We ran r2SCAN on RhCe$_2$N$_3$ (space group Immm) and found that its 5d orbital population per Ce atom (occupied states) is 1.7, its E$_F$-referenced center of mass of the occupied Ce 5d partial DOS is -3.43 eV, its 4f orbital population per Ce atom (occupied states) is 1.0, its E$_F$-referenced center of mass of the occupied Ce 4f partial DOS is -1.57 eV, its 4d orbital population per Rh atom (occupied states) is 7.6 and its E$_F$-referenced center of mass of the occupied Rh 4d partial DOS is -3.11 eV.

We ran r2SCAN on Pd$_5$Ca$_6$ (space group Immm) and found that its 4d orbital population per Pd atom (occupied states) is 9.7 and its E$_F$-referenced center of mass of the occupied Pd 4d partial DOS is -2.77 eV.

When CsHg2Cl5 (space group P21/m) is calculated with r²SCAN+rVV10, the 5p orbital population per Cs atom (occupied states) is 6.0, the Cs 5p-band center vs. VBM (occupied states) is -5.99 eV, the 5d orbital population per Hg atom (occupied states) is 9.9, the Hg 5d-band center vs. VBM (occupied states) is -5.35 eV, the 3p orbital population per Cl atom (occupied states) is 5.6 and the Cl 3p-band center vs. VBM (occupied states) is -1.49 eV.

We ran r2SCAN on AuAg$_3$Ba$_3$ (space group C2/m) and found that its 5p orbital population per Ba atom (occupied states) is 6.0, its E$_F$-referenced center of mass of the occupied Ba 5p partial DOS is -14.36 eV, its 4d orbital population per Ag atom (occupied states) is 9.9, its E$_F$-referenced center of mass of the occupied Ag 4d partial DOS is -4.93 eV, its 5d orbital population per Au atom (occupied states) is 9.8 and its E$_F$-referenced center of mass of the occupied Au 5d partial DOS is -4.50 eV.

We ran r²SCAN+rVV10 on SrN$_2$H$_6$I$_2$ (space group C2/m) and found that its 2p orbital population per N atom (occupied states) is 4.4, its N 2p-band center vs. VBM (occupied states) is -4.66 eV, its 1s orbital population per H atom (occupied states) is 0.5, its H 1s-band center vs. VBM (occupied states) is -6.27 eV, its 5p orbital population per I atom (occupied states) is 5.7 and its I 5p-band center vs. VBM (occupied states) is -0.73 eV.

We ran r²SCAN+rVV10 on Al1 Ga1 In2 S4 (space group I-4, no. 82) and found that its 5s orbital population per In atom (occupied states) is 1.9, its In 5s-band center vs. VBM (occupied states) is -2.98 eV, its 5p orbital population per In atom (occupied states) is 0.9, its 4s orbital population per Ga atom (occupied states) is 1.0, its Ga 4s-band center vs. VBM (occupied states) is -8.56 eV and its 4p orbital population per Ga atom (occupied states) is 1.7.

We ran r2SCAN on CrAgKO$_4$ (space group P2$_1$/m) and found that its 3p orbital population per K atom (occupied states) is 6.0, its K 3p-band center vs. VBM (occupied states) is -11.94 eV, its 4d orbital population per Ag atom (occupied states) is 9.8, its Ag 4d-band center vs. VBM (occupied states) is -1.61 eV, its 3d orbital population per Cr atom (occupied states) is 3.9 and its Cr 3d-band center vs. VBM (occupied states) is -4.41 eV.

When SnIrHf$_6$ (space group R$\bar{3}$) is calculated with r2SCAN, the 5p orbital population per Sn atom (occupied states) is 3.0 and the E$_F$-referenced center of mass of the occupied Sn 5p partial DOS is -3.29 eV.

We ran r2SCAN on Cu$_2$PtSc$_8$ (space group C2/m) and found that its 3d orbital population per Sc atom (occupied states) is 1.9, its E$_F$-referenced center of mass of the occupied Sc 3d partial DOS is -1.45 eV, its 5d orbital population per Pt atom (occupied states) is 8.9, its E$_F$-referenced center of mass of the occupied Pt 5d partial DOS is -4.12 eV, its 3d orbital population per Cu atom (occupied states) is 9.6 and its E$_F$-referenced center of mass of the occupied Cu 3d partial DOS is -3.57 eV.

When Al$_8$Pd$_2$Ir (space group C2/m) is calculated with r2SCAN, the 5d orbital population per Ir atom (occupied states) is 8.3, the E$_F$-referenced center of mass of the occupied Ir 5d partial DOS is -3.80 eV, the 4d orbital population per Pd atom (occupied states) is 9.3, the E$_F$-referenced center of mass of the occupied Pd 4d partial DOS is -4.50 eV, the 3p orbital population per Al atom (occupied states) is 2.1 and the E$_F$-referenced center of mass of the occupied Al 3p partial DOS is -4.35 eV.

We ran r2SCAN on Ca2AgWO6 (space group P1) and found that its 4d orbital population per Ag atom (occupied states) is 9.4, its Ag 4d-band center vs. VBM (occupied states) is -2.99 eV, its 5d orbital population per W atom (occupied states) is 3.1, its W 5d-band center vs. VBM (occupied states) is -4.76 eV, its 2p orbital population per O atom (occupied states) is 5.0 and its O 2p-band center vs. VBM (occupied states) is -2.77 eV.

When Ba6As2PN (space group P21/c) is calculated with r²SCAN+rVV10, the 5p orbital population per Ba atom (occupied states) is 6.0, the Ba 5p-band center vs. VBM (occupied states) is -13.20 eV, the 4s orbital population per As atom (occupied states) is 1.8, the As 4s-band center vs. VBM (occupied states) is -9.10 eV, the 4p orbital population per As atom (occupied states) is 4.8 and the As 4p-band center vs. VBM (occupied states) is -1.15 eV.

When AlGePo (space group R$\bar{3}$m) is calculated with r²SCAN+rVV10, the 6p orbital population per Po atom (occupied states) is 4.2 and the Po 6p-band center vs. VBM (occupied states) is -3.22 eV.

When CsLaNb2O7 (space group P4/mmm) is calculated with r2SCAN, the 4d orbital population per Nb atom (occupied states) is 2.5, the Nb 4d-band center vs. VBM (occupied states) is -3.79 eV, the 2p orbital population per O atom (occupied states) is 4.9 and the O 2p-band center vs. VBM (occupied states) is -2.33 eV.

We ran r2SCAN on Sn$_4$Ni$_2$La$_3$ (space group C2/m) and found that its 5s orbital population per Sn atom (occupied states) is 1.4, its E$_F$-referenced center of mass of the occupied Sn 5s partial DOS is -7.38 eV, its 5p orbital population per Sn atom (occupied states) is 2.8 and its E$_F$-referenced center of mass of the occupied Sn 5p partial DOS is -2.30 eV.

When GaZn$_5$Zr$_6$ (space group Immm) is calculated with r2SCAN, the 4d orbital population per Zr atom (occupied states) is 3.4, the E$_F$-referenced center of mass of the occupied Zr 4d partial DOS is -2.01 eV, the 3d orbital population per Zn atom (occupied states) is 9.9, the E$_F$-referenced center of mass of the occupied Zn 3d partial DOS is -7.57 eV, the 4s orbital population per Ga atom (occupied states) is 1.2 and the E$_F$-referenced center of mass of the occupied Ga 4s partial DOS is -7.04 eV.

We ran r²SCAN+rVV10 on RbPH (space group P1) and found that its 4p orbital population per Rb atom (occupied states) is 6.0, its Rb 4p-band center vs. VBM (occupied states) is -11.29 eV, its 3p orbital population per P atom (occupied states) is 4.0, its P 3p-band center vs. VBM (occupied states) is -2.14 eV, its 1s orbital population per H atom (occupied states) is 1.0 and its H 1s-band center vs. VBM (occupied states) is -5.76 eV.

We ran r2SCAN on Y2ZnTiO6 (space group P21/c) and found that its 2p orbital population per O atom (occupied states) is 5.0 and its O 2p-band center vs. VBM (occupied states) is -2.16 eV.

When Zr3Fe8Ge (space group R3m) is calculated with r2SCAN, the 4d orbital population per Zr atom (occupied states) is 3.2, the E$_F$-referenced center of mass of the occupied Zr 4d partial DOS is -2.32 eV, the 3d orbital population per Fe atom (occupied states) is 6.8, the E$_F$-referenced center of mass of the occupied Fe 3d partial DOS is -2.43 eV, the 4s orbital population per Ge atom (occupied states) is 1.5 and the E$_F$-referenced center of mass of the occupied Ge 4s partial DOS is -9.09 eV.

When BaBiO$_5$As (space group C2/m) is calculated with r2SCAN, the 5p orbital population per Ba atom (occupied states) is 5.9, the Ba 5p-band center vs. VBM (occupied states) is -9.93 eV, the 6s orbital population per Bi atom (occupied states) is 1.7, the Bi 6s-band center vs. VBM (occupied states) is -7.92 eV, the 6p orbital population per Bi atom (occupied states) is 1.4 and the Bi 6p-band center vs. VBM (occupied states) is -3.00 eV.

We ran r2SCAN on Al$_9$Hf$_2$Sc (space group P4/mmm) and found that its 3d orbital population per Sc atom (occupied states) is 2.2, its E$_F$-referenced center of mass of the occupied Sc 3d partial DOS is -2.30 eV, its 5d orbital population per Hf atom (occupied states) is 3.6, its E$_F$-referenced center of mass of the occupied Hf 5d partial DOS is -2.93 eV, its 3p orbital population per Al atom (occupied states) is 2.1 and its E$_F$-referenced center of mass of the occupied Al 3p partial DOS is -4.10 eV.

When Pd$_9$ZrY$_2$ (space group P4/mmm) is calculated with r2SCAN, the 4d orbital population per Y atom (occupied states) is 2.0, the E$_F$-referenced center of mass of the occupied Y 4d partial DOS is -2.82 eV, the 4d orbital population per Zr atom (occupied states) is 2.7, the E$_F$-referenced center of mass of the occupied Zr 4d partial DOS is -3.12 eV, the 4d orbital population per Pd atom (occupied states) is 9.3 and the E$_F$-referenced center of mass of the occupied Pd 4d partial DOS is -2.81 eV.

We ran r²SCAN+rVV10 on AcTl$_2$KBr$_6$ (space group P2$_1$/c) and found that its 5f orbital population per Ac atom (occupied states) is 0.4, its Ac 5f-band center vs. VBM (occupied states) is -1.28 eV, its 4p orbital population per Br atom (occupied states) is 5.4 and its Br 4p-band center vs. VBM (occupied states) is -1.43 eV.

When W$_3$Se$_4$S$_2$ (space group P$\bar{6}$m2) is calculated with r²SCAN+rVV10, the 5d orbital population per W atom (occupied states) is 5.0, the W 5d-band center vs. VBM (occupied states) is -3.39 eV, the 4p orbital population per Se atom (occupied states) is 4.2, the Se 4p-band center vs. VBM (occupied states) is -3.60 eV, the 3p orbital population per S atom (occupied states) is 4.3 and the S 3p-band center vs. VBM (occupied states) is -4.35 eV.

When Zr$_3$Ge$_2$ (space group P4/mbm) is calculated with r2SCAN, the 4d orbital population per Zr atom (occupied states) is 3.1, the E$_F$-referenced center of mass of the occupied Zr 4d partial DOS is -1.69 eV, the 4s orbital population per Ge atom (occupied states) is 1.3, the E$_F$-referenced center of mass of the occupied Ge 4s partial DOS is -8.96 eV, the 4p orbital population per Ge atom (occupied states) is 3.0 and the E$_F$-referenced center of mass of the occupied Ge 4p partial DOS is -2.91 eV.

We ran r²SCAN+rVV10 on C$_{16}$H$_{12}$CdO$_5$ (space group P2/c) and found that its 2p orbital population per O atom (occupied states) is 4.8 and its O 2p-band center vs. VBM (occupied states) is -4.16 eV.

When Ni$_4$Cu$_3$BiO$_{12}$ (space group Im$\bar{3}$) is calculated with r²SCAN+U, the 6s orbital population per Bi atom (occupied states) is 1.9, the E$_F$-referenced center of mass of the occupied Bi 6s partial DOS is -8.22 eV, the 6p orbital population per Bi atom (occupied states) is 1.2, the E$_F$-referenced center of mass of the occupied Bi 6p partial DOS is -4.03 eV, the 3d orbital population per Cu atom (occupied states) is 9.1 and the E$_F$-referenced center of mass of the occupied Cu 3d partial DOS is -4.19 eV.

We ran r2SCAN on AlTaY (space group P4/nmm) and found that its 4d orbital population per Y atom (occupied states) is 2.0, its E$_F$-referenced center of mass of the occupied Y 4d partial DOS is -1.50 eV, its 5d orbital population per Ta atom (occupied states) is 4.0, its E$_F$-referenced center of mass of the occupied Ta 5d partial DOS is -1.55 eV, its 3p orbital population per Al atom (occupied states) is 2.5 and its E$_F$-referenced center of mass of the occupied Al 3p partial DOS is -1.79 eV.

We ran r2SCAN on Rb2Hf3OF12 (space group R-3m) and found that its 4p orbital population per Rb atom (occupied states) is 6.0, its Rb 4p-band center vs. VBM (occupied states) is -6.76 eV, its 5d orbital population per Hf atom (occupied states) is 1.4, its Hf 5d-band center vs. VBM (occupied states) is -3.24 eV, its 2p orbital population per O atom (occupied states) is 4.9 and its O 2p-band center vs. VBM (occupied states) is -0.99 eV.

When WCsAsO6 (space group Ima2, No. 46) is calculated with r2SCAN, the 4p orbital population per As atom (occupied states) is 1.1, the As 4p-band center vs. VBM (occupied states) is -6.00 eV, the 2p orbital population per O atom (occupied states) is 4.9 and the O 2p-band center vs. VBM (occupied states) is -2.71 eV.

We ran r2SCAN on Cu$_5$Pt$_6$W (space group Cmmm) and found that its 5d orbital population per W atom (occupied states) is 4.8, its E$_F$-referenced center of mass of the occupied W 5d partial DOS is -4.31 eV, its 5d orbital population per Pt atom (occupied states) is 9.0, its E$_F$-referenced center of mass of the occupied Pt 5d partial DOS is -3.73 eV, its 3d orbital population per Cu atom (occupied states) is 9.7 and its E$_F$-referenced center of mass of the occupied Cu 3d partial DOS is -2.65 eV.

We ran r2SCAN on In$_2$YF$_4$ (space group I4/mmm) and found that its 4d orbital population per Y atom (occupied states) is 0.9, its E$_F$-referenced center of mass of the occupied Y 4d partial DOS is -6.57 eV, its 5s orbital population per In atom (occupied states) is 1.3, its E$_F$-referenced center of mass of the occupied In 5s partial DOS is -4.83 eV, its 5p orbital population per In atom (occupied states) is 1.3 and its E$_F$-referenced center of mass of the occupied In 5p partial DOS is -3.25 eV.